At the HSE06 + spin-orbit coupling level, As2 S2 Se1 (R-3m) shows a Seebeck coefficient at zero doping and 600 K with 1/τ(E) ∝ DOS(E) of -863 μV K⁻¹ and a Seebeck coefficient at zero doping and 900 K with 1/τ(E) ∝ DOS(E) of -552 μV K⁻¹.

At the DFT-r2SCAN level, AlTaO4 (aluminium tantalate) (I41/a) (temp. 300 K) shows a lattice thermal conductivity κ_L of an individual 100 nm crystallite along the a axis of 6.2 W m-1 K-1, a lattice thermal conductivity along the b axis within a single 100 nm grain of 6.2 W m-1 K-1 and a single-grain lattice thermal conductivity κ_l (c axis, 100 nm grain) of 5.7 W m-1 K-1.

According to r2SCAN+rVV10, GeSb2Te4 (GST-124) (R3m) has a pressure coefficient of the highest-frequency mode of 1.4 cm-1/GPa, a Gruneisen parameter of the highest phonon mode of 0.24, a minimum of −∂ln ω_i/∂ln V over modes with ω_i ≥ 50 cm-1 of 0.1 and a bulk modulus B of 31 GPa.

According to r2SCAN + spin-orbit coupling, As4 Hg1 In4 Se1 (R3m) (remark: The undoped crystal's own electrons and holes change the coefficient by 10 μV/K or more up to 10¹⁹ per cm³ at 300 K, up to 10¹⁹ at 600 K and up to 10²⁰ at 900 K, and the second set's often at heavier doping and lower temperature too. Those values, of which some even have their sign reversed, hang on the gap, and on giving electrons and holes the same relaxation time. r2SCAN usually makes a gap too narrow. HSE06 gives these bands a gap of 0.21 eV) has a σ/τ at zero doping and T = 300 K of 0.36 ×10¹⁸ per Ω m s, a σ/τ at zero doping and T = 600 K of 1.1 ×10¹⁸ per Ω m s and a σ/τ at zero doping and T = 900 K of 2.0 ×10¹⁸ per Ω m s.

At the r2SCAN+rVV10 level, KBiS2 (potassium bismuth disulfide) (R-3m) (temp. 300 K) shows a lattice thermal conductivity κ_L of an individual 100 nm crystallite along the a axis of 2.0 W m-1 K-1, a lattice thermal conductivity along the b axis within a single 100 nm grain of 2.0 W m-1 K-1 and a single-grain lattice thermal conductivity κ_l (c axis, 100 nm grain) of 1.1 W m-1 K-1.

At the r2SCAN + spin-orbit coupling level, holes in ordered Mg0.5Hg0.5Te (P-4m2) (remark: The undoped crystal's own electrons and holes change the coefficient by 10 μV/K or more up to 10¹⁸ per cm³ at 900 K, and the second set's often at heavier doping and lower temperature too. Those values hang on the gap, and on giving electrons and holes the same relaxation time. r2SCAN usually makes a gap too narrow. HSE06 gives these bands a gap of 1.13 eV) shows a thermopower at 300 K for a doping level of 1e+18 cm⁻³ of 470 μV K⁻¹, a thermopower at 300 K for a doping level of 1e+19 cm⁻³ of 283 μV K⁻¹, a thermopower at 300 K for a doping level of 1e+20 cm⁻³ of 126 μV K⁻¹ and a thermopower at 300 K for a doping level of 1e+21 cm⁻³ of 37 μV K⁻¹.

At the DFT-r2SCAN level, NaLiCO3 (sodium lithium carbonate) (P-62m) shows a NLO coefficient d_powder of 0.34 pm/V, a maximum SHG coefficient d for parallel pump and harmonic polarizations of 0.49 pm/V and a Miller's rule coefficient Δ of 0.178 pm/V.

According to r2SCAN+rVV10, Cl8 K3 Pb2 (P-1) (remark: has imaginary modes; may be too low, without LO-TO splitting) has a maximum phonon frequency of 210 cm^-1.